Simulation summary

Rh(CO)2 + allyl⁺ fragmentation channel of gaseous Rh(allyl)(CO)2 under electron impact, with 2 e⁻ outgoing; CCSD(T)//ωB97X-D3(BJ) (remark: not checked against measurements); thermochemical threshold E_th(0 K) 11.58 eV
gas-phase dissociative electron attachment e⁻ + S(OH)(OtBu) → S(OH)⁻ + OtBu; r²SCAN-D4//ωB97X-D3(BJ) (remark: not checked against measurements); thermochemical threshold E_th(0 K) 1.17 eV
gas-phase dissociative ionization e⁻ + Ni(dmae)2 → Ni(dmae)⁺ + dmae + 2 e⁻, dmae: 2-dimethylaminoethoxo; B2GP-PLYP-D3(BJ)//ωB97X-D3(BJ) (remark: not checked against measurements); thermochemical threshold E_th(0 K) 11.19 eV
gas-phase dissociative electron attachment e⁻ + SbCl3(PMe3) → SbCl2(PMe3) + Cl⁻; ωB97M-V//ωB97X-D3(BJ) (remark: not checked against measurements); thermochemical threshold E_th(0 K) -0.30 eV
gas-phase ion-pair formation e⁻ + SiCl2(NMe2)2 → SiCl2(NMe2)⁻ + NMe2⁺ (rearranged) + e⁻; PBE0-D3(BJ)//ωB97X-D3(BJ) (remark: not checked against measurements); thermochemical threshold E_th(0 K) 7.70 eV
gas-phase dissociative ionization e⁻ + InMe(NEt2) → In(NEt2)⁺ + CH3 + 2 e⁻; CCSD(T)//ωB97X-D3(BJ) (remark: not checked against measurements); thermochemical threshold E_th(0 K) 7.58 eV
the gas-phase dissociative electron attachment e⁻ + CoCp(C2Me2)(CO) → CoCp(C2Me2)⁻ + CO, C2Me2: 2-butyne; r²SCAN-D4//ωB97X-D3(BJ) (remark: not checked against measurements); thermochemical threshold E_th(0 K) 0.56 eV
gas-phase dissociative electron attachment e⁻ + Zr(OMe)4(NCMe) → Zr(OMe)4⁻ + MeCN, NCMe: acetonitrile; r²SCAN-D4//ωB97X-D3(BJ) (remark: not checked against measurements); thermochemical threshold E_th(0 K) 0.66 eV
gas-phase ion-pair formation e⁻ + Hf(OMe)4(py) → Hf(OMe)4⁻ + pyridine⁺ + e⁻, py: pyridine; r²SCAN-D4//ωB97X-D3(BJ) (remark: not checked against measurements); thermochemical threshold E_th(0 K) 10.10 eV
the gas-phase ion-pair formation e⁻ + Cu(NEt2) → Cu⁻ + NEt2⁺ (rearranged) + e⁻; CCSD(T)//ωB97X-D3(BJ) (remark: not checked against measurements); thermochemical threshold E_th(0 K) 6.13 eV
gas-phase dissociative ionization e⁻ + IrCp(CO)(thf) → IrCp(thf)⁺ + CO + 2 e⁻, thf: tetrahydrofuran; ωB97M-V//ωB97X-D3(BJ) (remark: not checked against measurements); thermochemical threshold E_th(0 K) 8.00 eV
gas-phase dissociative electron attachment e⁻ + Si(CH2SiMe3)F3 → Si(CH2SiMe3)F2⁻ + F; CCSD(T)//ωB97X-D3(BJ) (remark: not checked against measurements); thermochemical threshold E_th(0 K) 5.34 eV